Cl-covered Si(001)-2×1, reaction SiH4(g) + Cl* → H* + SiH3Cl(g) (exchange with a surface group; the two bonds swap partners) at a surface Ge atom next to Si, 2.36 nm² cell | r2SCAN+rVV10 (remark: not checked against measurements; other bonds change too) | ΔE‡ (from the adsorbed state) 1.36 eV | ΔE‡ measured from the infinitely separated reactants 1.23 eV | reverse barrier from the adsorbed products 1.37 eV
hydroxylated monoclinic HfO2(-111) slab carrying 2.3 bridging and 2.3 terminal OH groups per square nanometer, band of the bend of OH bonded to two Hf (the lower in wavenumber of 2 such; 2 modes per cell) at the reacting site before the step O-H* + HfBr4 → O-HfBr3* + HBr, 1.3 nm² cell | r2SCAN+rVV10 (remark: not checked against measurements) | IR band intensity per simulation cell (electric field along the surface normal) 58 km/mol
AuAl (P21/m), 0.2 at.% excess Al, cell with β = 92° | RPBE + transition-state theory with r2SCAN vibrations (remark: the same calculation in r2SCAN missed its lab check on diffusion in compounds; a lower path may exist) | Arrhenius activation energy at 300 °C of the net-transport (not tracer) diffusivity of Al (across (001)) 1.76 eV | log10 of the net-transport (not tracer) diffusivity of Al in cm²/s at 100 °C (across (001)) -22.0 | log10 of the net-transport (not tracer) diffusivity of Al in cm²/s at 300 °C (across (001)) -15.2 | log10 of the net-transport (not tracer) diffusivity of Al in cm²/s at 400 °C (across (001)) -12.8
a bilayer of α-In2Se3-type Ga2Se3 (fourfold side down) in AbBcA BaAcB stacking, sites lettered from the bottom, anions in capitals | rev-vdW-DF2 (remark: not checked against measurements; rough, as the gap is nearly or fully closed) | Δφ (electrostatic potential in vacuum, above minus below) -1955.0 mV | interlayer shear mode (SM) frequency for rigid layers 12.5 1/cm | rigid-layer LBM frequency 22.8 1/cm
the first intermediate in the aqueous cleavage of the W-O bond of WO2(OH)-OWO2OH (a cluster model of WO3) by HF2⁻, 3 further explicit waters, etchant at 1 mol/L, a path on which the metal first binds the new group; at this point: with the bond whole and a new group other than water on the metal | ωB97M-V/SMD//B3LYP-D4 | bond order (Wiberg) of the W–O linkage to the departing fragment 0.73 | IAO charge on the central W atom 2.16 e | charge of the departing O atom in the intrinsic atomic orbital basis -0.83 e | W-F WBO (newly formed bond) 0.56
amorphous In-Ga oxide (In:Ga = 2:1), O atom (bonded to 2 In and 1 Ga; 3.46 Å from the defect) at interstitial H (charge +1; as a hydroxyl; nearest metals Ga at 2.4 Å, In at 2.4 Å, Ga at 2.6 Å, Ga at 2.6 Å and In at 2.8 Å) | r2SCAN (remark: not checked against measurements; a learned potential made the glass; includes a lasting rearrangement of the glass; without the cell's charged background, about 0.2 eV higher per unit of positive charge; with the core hole its sign may differ) | O 1s XPS binding energy shift (initial-state approximation) referenced to the mean of all O sites in the defect-free film -0.41 eV | O 1s binding energy shift without final-state effects, relative to the same atom in the absence of the defect 0.18 eV
amorphous phase of In-Ga-Zn-O with 2:2:1 cation stoichiometry, In atom (bonded to 5 O; to 6 O without the defect; 2.80 Å from the defect) at interstitial H (charge -1; as a hydroxyl; nearest metals In at 2.5 Å, In at 2.7 Å, Ga at 2.8 Å, In at 2.8 Å and In at 2.9 Å) | r2SCAN (remark: not checked against measurements; a learned potential made the glass; metals trap two of the electrons, and in HSE06 such forms are almost never as stable as charge +1; without the cell's charged background, about 0.2 eV higher per unit of positive charge; with the core hole its sign may differ) | In 1s XPS binding energy shift (initial-state approximation) referenced to the mean of all In sites in the defect-free film 0.25 eV | In 1s binding energy shift without final-state effects, relative to the same atom in the absence of the defect -0.32 eV
V_O near the interfaces of SiO2 on the two polar faces of 4H-SiC, 0.9 Å into the amorphous SiO2 from interface 1, the Si face, (0001), of 4H-SiC against SiO2, total charge 0, reaction: Si-Si + H2O → Si-OH + H-Si | r2SCAN (remark: one path at one site in one model; the bonds that change differ from those named; an end point may not be fully relaxed; more than one step, with one saddle converged; only H's modes are counted; not checked against measurements) | ΔE_ZPE‡ (forward, H) -0.180 eV | ZPE correction to the forward barrier (D) -0.128 eV | ZPE correction to the reverse activation energy (H) -0.121 eV | ΔZPE‡_rev (D) -0.086 eV | ZPE correction to the reaction energy (H) -0.059 eV | zero-point vibrational energy (ZPVE) correction to the energy of reaction, deuterium case -0.042 eV
otherwise clean pseudomorphic Ge0.875Sn0.125(001)-2×1 on Ge (−1.9% in-plane strain), reaction H* + H* → H2(g) (recombinative desorption) at neighbouring atoms of two dimers in one row (Ge-H and Ge-H), 2.56 nm² cell | rev-vdW-DF2//r2SCAN+rVV10 (remark: r2SCAN+rVV10 missed its lab check on barriers; a state with two lone dangling bonds may have a lower, spin-polarized form; one random arrangement of the alloy) | E_act 1.08 eV | reverse barrier from the adsorbed products 0.46 eV
gas-phase dissociation ZrCp(OH) → ZrCp + OH | ωB97M-V//ωB97X-D3(BJ) (remark: not checked against measurements; a ground state's spin is unsure) | BDE at 0 K 5.68 eV
TiN (No. 225), under a constant hydrostatic tension of 2 GPa, in tension along [111], other stresses relaxed, stress and strain counted from the hydrostatic state | r2SCAN | volumetric strain at a tensile strain of 1% 0.5 % | volumetric strain at a tensile strain of 2.5% 1.3 % | volumetric strain at a tensile strain of 5% 2.7 % | volumetric strain at a tensile strain of 7.5% 4.2 % | volumetric strain at a tensile strain of 10% 5.8 % | volumetric strain at a tensile strain of 12.5% 7.4 %
[Al(NO3)(H2O)5]2+ in water, octahedral, singlet, ligand bound by 1 O; ligand, in any protonation state: nitrate | B3LYP-D4/C-PCM with no outer waters | maximum harmonic vibrational wavenumber 3804 1/cm
Rh2Si (No. 62), off-center O on the Si site | LAK + defect scattering theory (remark: not checked against measurements) | orientationally averaged specific residual resistivity (dilute limit) 67.7 μΩ cm per at.%
α-cristobalite SiO2(101) with 4.9 single silanols per nm², N atom (in C6H6N; bonded to H and C, and to Si of the surface) of the adsorbed product of the step OH* + aniline → NHPh* + H2O, coverage 0.61 per nm² | r2SCAN on r2SCAN+rVV10 geometries (remark: the product may have lower forms) | ground-state Bader charge of N -1.64 e | QTAIM charge of N in the presence of the core hole, including the hole's charge -1.41 e | adsorbate Bader electron gain in the core-hole state (overstates charge transfer) 0.17
one Ta atom on free-standing monolayer h-BN with a four-atom hole (one N and its three neighbours) whose 6 rim atoms each carry one H | rev-vdW-DF2 on r2SCAN+rVV10 geometries (remark: not checked against measurements) | penetration barrier through the sheet from the landing site 0.71 eV
Mn at the Σ9 (114)[1-10] symmetric tilt grain boundary in bcc Mo, substituting for Mo, 2.37 solute atoms per nm² | PBEsol (remark: the functionals differ on the solute's moment) | local magnetic moment on the Mn solute 0.00 μ_B
reaction acac* → CH3C(CH)O* + CH3CO* on Ir(111), acac: acetylacetonate | RPBE//rev-vdW-DF2 (remark: not checked against measurements) | surface reaction energy ΔE, each adsorbate in its own cell -0.94 eV
gas-phase dissociation WCl5(SMe)⁻ → WCl5 + SMe⁻ | ωB97M-V//ωB97X-D3(BJ) (remark: not checked against measurements; far from the other functionals) | E_diss at 0 K 3.54 eV
InGaZnO4 in a low-density amorphous state at 5.24 g/cm³, In atom (neighbours O at 2.01, 2.04, 2.11 and 2.12 Å; nearest metal Ga at 3.05 Å; 2.68 Å from the defect) at an O vacancy (charge +1; the missing O was bonded to 1 In, 2 Ga and 1 Zn; nearest metals Ga at 1.8 Å, Ga at 1.9 Å, In at 2.7 Å, Zn at 2.9 Å and Zn at 3.7 Å) | r2SCAN (remark: a learned potential made the glass; this form is never the stable one in HSE06) | spin-up minus spin-down s-electron count in the atomic PAW sphere -0.002 electrons | spin-up minus spin-down p occupancy of the atom's PAW sphere -0.002 electrons | net spin of d character in the atom's projector augmented-wave sphere 0.002 electrons
Si32P4O74 supercell representing PSG with Si/P = 8, one Cl2 molecule, at one cell's lowest site, centred 3.14 Å from the nearest atom of the undisturbed glass, closest contact Cl to O 2.94 Å | r2SCAN+rVV10 (remark: not checked against measurements; the glass is a bond-switching model) | solution energy (relative to the free gas, negative if bound) -0.50 eV | zero-point energy correction to the solution energy 0.02 eV
gaseous SnCl2(CO), name: carbonyldichlorotin | binary-encounter-Bethe (BEB) theory on Hartree-Fock orbitals with an ωB97M-V threshold (remark: not checked against measurements) | peak total electron-impact ionisation cross-section 12.6 Å² | peak position of the electron-impact ionization cross section 69 eV
amorphous phase of In-Ga-Zn-O with 10:1:1 cation stoichiometry, O atom (bonded to 2 In and 2 Zn; 3.10 Å from the defect) at interstitial H (charge +1; as a hydroxyl; nearest metals Zn at 2.4 Å, In at 2.6 Å, Ga at 2.6 Å, In at 2.7 Å and In at 2.8 Å) | r2SCAN (remark: not checked against measurements; a learned potential made the glass; without the cell's charged background, about 0.2 eV higher per unit of positive charge; with the core hole its sign may differ) | O 1s XPS binding energy shift (initial-state approximation) referenced to the mean of all O sites in the defect-free film -0.44 eV | O 1s binding energy shift without final-state effects, relative to the same atom in the absence of the defect 0.11 eV
perovskite superlattice with SrTiO3 and LaAlO3 layered parallel to the (001) plane, 3 and 1 cation planes in turn, stress-free, space group P4bm, pseudocubic axes a ≤ b | r2SCAN+rVV10 (remark: this method missed its lab check; omits the quantum motion that keeps real SrTiO3 non-polar) | frequency of the a-polarised soft phonon 113 1/cm | soft-mode frequency along the b axis 113 1/cm | soft-mode frequency along the c axis 140 1/cm | soft-mode fraction of the ionic dielectric constant along a 0.13 | soft-mode dielectric strength normalised to the sum over all polar phonons (E ∥ b) 0.13 | fractional soft-mode contribution to ε_ion along c 0.14
ion-pair production in the gas phase (e + TiClBr3 → TiClBr2⁺ + Br⁻ + e) | PBE0-D3(BJ)//ωB97X-D3(BJ) (remark: not checked against measurements) | thermochemical threshold at 0 K 8.67 eV